First-principles data

- SrSbN [No. 11]: PBEsol maximum zone-centre phonon frequency ω_max of the modelled cell 640.3 1/cm